shorted metal-ferroelectric-metal structure of Pca2_1 Hf0.5Zr0.5O2(111) with Ru(0001) as top and bottom electrodes, hcp ruthenium strained onto a cation-ordered film of 8 cation planes, sharp-interface monodomain model, polarization relative to the cubic CaF₂-type structure; PBEsol on r2SCAN+rVV10 geometries (remark: not checked against measurements); out-of-plane internal field E_int in the film (positive if parallel to the polarization) 0.9 MV/cm
short-circuited Mo(110)/wurtzite Al0.67Sc0.33N(0001)/Mo(110) capacitor, 8 cation planes thick, ordered alloy with zigzag chains of the rarer cation, bcc Mo strained to fit the film, abrupt single-domain model, with 2/3 N added for each outermost cation at its top interface, polarized away from the top interface; LDA on r2SCAN+rVV10 geometries (remark: not checked against measurements; an electrode reconstructed); out-of-plane internal field E_int in the film (positive if parallel to the polarization) -2.2 MV/cm
FE BaTiO3 (tetragonal, P4mm, (001) orientation) between the Ni-terminated faces of two NiAl(001) electrodes shorted together, 17-cation-layer film, BaO termination, CsCl-structured NiAl strained to the film lattice, abrupt monodomain model; r2SCAN+rVV10 (remark: not checked against measurements); out-of-plane internal field E_int in the film (positive if parallel to the polarization) -0.7 MV/cm
slab of hexagonal wurtzite AlN(0001) in contact on both sides with the (0001) surface of short-circuited ruthenium electrodes, 12 cation planes thick, hcp Ru strained to fit the film, abrupt single-domain model; r2SCAN+rVV10 (remark: not checked against measurements; sensitive to the k-mesh); out-of-plane internal field E_int in the film (positive if parallel to the polarization) 0.6 MV/cm
shorted metal-ferroelectric-metal structure of Pca2_1 Hf0.5Zr0.5O2(001) with Mo(110) as top and bottom electrodes, 8 cation monolayers, ordered alloy, bcc Mo epitaxially strained to the film, abrupt interfaces, single domain, cubic fluorite reference for P, modified top interface (outermost cations all La, 1/2 O vacancies per outermost cation), P directed from the top electrode into the film; RPBE on r2SCAN+rVV10 geometries (remark: not checked against measurements); out-of-plane internal field E_int in the film (positive if parallel to the polarization) -4.3 MV/cm
a shorted capacitor of tetragonal (P4mm) BaTiO3 (001) between Au(001) electrodes, 16 cation planes thick, ending in TiO2 below and BaO above, fcc Au strained to fit the film, abrupt single-domain model, polarized toward the top interface, reached by spontaneous reversal from the opposite polarity; r2SCAN+rVV10 (remark: not checked against measurements; sensitive to the k-mesh; a band edge is near the Fermi level in r2SCAN+rVV10, so carriers may spill into the film); out-of-plane internal field E_int in the film (positive if parallel to the polarization) 0.6 MV/cm
short-circuited Al(111)/wurtzite Al0.67Sc0.33N(0001)/Al(111) capacitor, 8 cation planes thick, ordered alloy with zigzag chains of the rarer cation, fcc Al strained to fit the film, abrupt single-domain model, with 2/3 N added for each outermost cation at its top interface, polarized away from the top interface; TASK on r2SCAN+rVV10 geometries (remark: not checked against measurements; an electrode reconstructed); out-of-plane internal field E_int in the film (positive if parallel to the polarization) 0.7 MV/cm
a shorted capacitor of wurtzite Al0.67Sc0.33N (0001) between Ti-ended TiN(111) electrodes, 8 cation planes thick, ordered alloy with zigzag chains of the rarer cation, rock-salt TiN strained to fit the film, abrupt single-domain model, with 2/3 N added for each outermost cation at its top interface, polarized away from the top interface; r2SCAN+rVV10 (remark: not checked against measurements; the electrode is strained by up to 5.6%; an electrode reconstructed); out-of-plane internal field E_int in the film (positive if parallel to the polarization) -0.9 MV/cm
short-circuited TiB2(0001)/Pca2_1-Hf0.5Zr0.5O2(001)/TiB2(0001) heterostructure with each electrode terminated by its Ti plane, 8-cation-layer film, cation-ordered, TiB2 electrodes (AlB2 structure) strained to the film's lattice, monodomain, sharp interfaces, polarization referenced to the cubic fluorite phase; LDA on r2SCAN+rVV10 geometries (remark: not checked against measurements; a band edge is near the Fermi level in r2SCAN+rVV10, so carriers may spill into the film); out-of-plane internal field E_int in the film (positive if parallel to the polarization) -2.5 MV/cm
short-circuited TiN(111)/Pca2_1-Hf0.5Zr0.5O2(001)/TiN(111) heterostructure with each electrode terminated by its Ti plane, 8 cation planes thick, ordered alloy, rock-salt TiN strained to fit the film, abrupt single-domain model, polarization counted from cubic fluorite, with 1 O removed for each outermost cation at its top interface, polarized away from the top interface; RPBE on r2SCAN+rVV10 geometries (remark: not checked against measurements; the film became distorted at an interface); out-of-plane internal field E_int in the film (positive if parallel to the polarization) -2.9 MV/cm
Pt(001)/P4mm-PbTiO3(001)/Pt(001) junction in short circuit, monodomain ferroelectric of 17 cation planes with TiO2 terminations, biaxially strained by -2%, fcc platinum epitaxially strained to it, atomically sharp interfaces; PBEsol on r2SCAN+rVV10 geometries (remark: not checked against measurements); out-of-plane internal field E_int in the film (positive if parallel to the polarization) 0.7 MV/cm
a shorted capacitor of wurtzite Al0.67Sc0.33N (0001) between Hf(0001) electrodes, 8 cation planes thick, ordered alloy with zigzag chains of the rarer cation, hcp Hf strained to fit the film, single domain; RPBE on r2SCAN+rVV10 geometries (remark: not checked against measurements; an interface reacted; a band edge is near the Fermi level in r2SCAN+rVV10, so carriers may spill into the film); out-of-plane internal field E_int in the film (positive if parallel to the polarization) 4.0 MV/cm
a shorted capacitor of polar (Pca21) ZrO2 (001) between Zr-ended ZrN(111) electrodes, 8 cation planes thick, rock-salt ZrN strained to fit the film, abrupt single-domain model, polarization counted from cubic fluorite; PBEsol on r2SCAN+rVV10 geometries (remark: not checked against measurements; the electrode is strained by up to 6.2%; a band edge is near the Fermi level in r2SCAN+rVV10, so carriers may spill into the film); out-of-plane internal field E_int in the film (positive if parallel to the polarization) -1.5 MV/cm
short-circuited Rh(111)/wurtzite AlN(0001)/Rh(111) capacitor, 8-cation-layer film, fcc Rh electrodes strained to the film's lattice, monodomain, sharp interfaces; self-consistent HSE06 on r2SCAN+rVV10 geometries (remark: not checked against measurements; a hybrid is unreliable in the metal); out-of-plane internal field E_int in the film (positive if parallel to the polarization) -0.8 MV/cm
short-circuited thin-film capacitor of (001)-oriented P4mm KNbO3 contacted by the MoO2 planes of two SrMoO3(001) electrodes, t_FE = 17 cation layers, KO-terminated, cubic perovskite SrMoO3 strained to the FE lattice, sharp interfaces, single domain; TASK on r2SCAN+rVV10 geometries (remark: not checked against measurements; sensitive to the k-mesh; carriers spilled into the film in r2SCAN+rVV10, so barriers and fields reflect a pinned band edge, not the interface); out-of-plane internal field E_int in the film (positive if parallel to the polarization) -1.7 MV/cm
FE KNbO3 (tetragonal, P4mm, (001) orientation) between the Co-terminated faces of two CoAl(001) electrodes shorted together, 17-cation-layer film, NbO2 termination, CsCl-structured CoAl strained to the film lattice, abrupt monodomain model; PBEsol on r2SCAN+rVV10 geometries (remark: not checked against measurements; sensitive to the k-mesh; carriers spilled into the film in r2SCAN+rVV10, so barriers and fields reflect a pinned band edge, not the interface); out-of-plane internal field E_int in the film (positive if parallel to the polarization) -2.2 MV/cm